Calculated properties

N vacancy with added Cl near the Al$_{2}$O$_{3}$/Al$_{0.25}$Ga$_{0.75}$N(0001) interface, 1.5 Å into the Al0.25Ga0.75N from interface 1, the Ga face, (0001), of Al0.25Ga0.75N against Al2O3 by HISS (remark: one site in one model; the defect moves or rebonds away from this site; a lower state of another sort isn't counted; not checked against measurements) -> binding energy (positive if bound) relative to a free Cl atom (Fermi level at the VBM of Al0.25Ga0.75N) 0.28 eV
a Ge dangling bond (backed by three O) with added Cl near the interface of nitrided GeO2 on Ge(001), 5.1 Å into the amorphous GeO2 from interface 1 by HISS (remark: one site in one model; the site was built around H, so may be tight; a lower structure may be missing; not checked against measurements) -> binding energy (positive if bound) relative to a free Cl atom (charge 0 before and after) 3.83 eV, binding energy (positive if bound) relative to a free Cl atom (Fermi level at mid-gap of Ge) 3.83 eV, binding energy (positive if bound) relative to a free Cl atom (Fermi level at the CBM of Ge) 3.61 eV